DFT results

We ran r2SCAN+rVV10 on the 57Fe Mössbauer resonance in C₆H₆BrFeNO₃S₂ in P2₁/c, monoclinic and found that its Fe Mössbauer isomer shift with respect to α-iron is -0.14 mm/s, its ΔE_Q(Fe) is 0.47 mm/s, its electric field gradient (EFG) V_zz at iron nuclei is 2.79 ×10²¹ V/m² and its (V_xx − V_yy)/V_zz at the Fe site is 0.29.
When the 57Fe Mössbauer resonance in Heusler Fe₂VAl is calculated with r²SCAN, the Fe Mössbauer isomer shift with respect to α-iron is -0.05 mm/s and the ΔE_Q(Fe) is 0.00 mm/s.
When the 57Fe Mössbauer resonance in C₁₆H₁₂FeN₈ in C2/c, monoclinic is calculated with r2SCAN+rVV10, the Fe Mössbauer isomer shift with respect to α-iron is 0.38 mm/s, the ΔE_Q(Fe) is -0.37 mm/s, the electric field gradient (EFG) V_zz at iron nuclei is -2.18 ×10²¹ V/m² and the (V_xx − V_yy)/V_zz at the Fe site is 0.31.
When the 57Fe Mössbauer resonance in C₁₈H₂₈FeN₁₄O₂Se₂ in P-1, triclinic is calculated with r2SCAN+rVV10, the Fe Mössbauer isomer shift with respect to α-iron is 0.37 mm/s, the ΔE_Q(Fe) is -0.26 mm/s, the electric field gradient (EFG) V_zz at iron nuclei is -1.55 ×10²¹ V/m² and the (V_xx − V_yy)/V_zz at the Fe site is 0.23.
When the 57Fe Mössbauer resonance in orthorhombic FeTe₂ is calculated with r²SCAN, the Fe Mössbauer isomer shift with respect to α-iron is 0.44 mm/s, the ΔE_Q(Fe) is -0.42 mm/s, the electric field gradient (EFG) V_zz at iron nuclei is -2.43 ×10²¹ V/m² and the (V_xx − V_yy)/V_zz at the Fe site is 0.53.
We ran r2SCAN+rVV10 on the 57Fe Mössbauer resonance in FeI₂F₂ in Cmmm, orthorhombic and found that its Fe Mössbauer isomer shift with respect to α-iron is 0.36 mm/s, its ΔE_Q(Fe) is -2.68 mm/s, its electric field gradient (EFG) V_zz at iron nuclei is -16.1 ×10²¹ V/m², its (V_xx − V_yy)/V_zz at the Fe site is 0.02 and its atomic-sphere spin moment m_s(Fe) is 3.54 Bohr magnetons.
We ran r²SCAN on the 57Fe Mössbauer spectrum of Nb14WFe in Cmmm and found that its Fe Mössbauer isomer shift with respect to α-iron is -0.03 mm/s, its ΔE_Q(Fe) is 0.07 mm/s and its atomic-sphere spin moment m_s(Fe) is 2.31 Bohr magnetons.
We ran r²SCAN on the 57Fe Mössbauer resonance in UNpMnFe in F-43m, cubic and found that its Fe Mössbauer isomer shift with respect to α-iron is -0.10 mm/s, its ΔE_Q(Fe) is 0.00 mm/s and its atomic-sphere spin moment m_s(Fe) is 2.55 Bohr magnetons.
We ran r²SCAN on the 57Fe Mössbauer resonance in FeSeS in P2₁3, cubic and found that its Fe Mössbauer isomer shift with respect to α-iron is 0.37 mm/s, its ΔE_Q(Fe) is -0.62 mm/s, its electric field gradient (EFG) V_zz at iron nuclei is -3.75 ×10²¹ V/m² and its (V_xx − V_yy)/V_zz at the Fe site is 0.00.
When the 57Fe Mössbauer resonance in FeCuP₆ in C2/m, monoclinic is calculated with r²SCAN, the Fe Mössbauer isomer shift with respect to α-iron is -0.04 mm/s, the ΔE_Q(Fe) is -0.47 mm/s, the electric field gradient (EFG) V_zz at iron nuclei is -2.70 ×10²¹ V/m² and the (V_xx − V_yy)/V_zz at the Fe site is 0.51.
When the 57Fe Mössbauer resonance in SrFeCoP₂ in I-4m2, tetragonal is calculated with r²SCAN, the Fe Mössbauer isomer shift with respect to α-iron is 0.15 mm/s, the ΔE_Q(Fe) is -0.22 mm/s, the electric field gradient (EFG) V_zz at iron nuclei is -1.31 ×10²¹ V/m² and the (V_xx − V_yy)/V_zz at the Fe site is 0.00.
We ran r²SCAN on the 57Fe Mössbauer spectrum of Ti8FeCu3 in P4/mmm and found that its Fe Mössbauer isomer shift with respect to α-iron is -0.30 mm/s, its ΔE_Q(Fe) is 0.14 mm/s, its electric field gradient (EFG) V_zz at iron nuclei is 0.86 ×10²¹ V/m² and its (V_xx − V_yy)/V_zz at the Fe site is 0.00.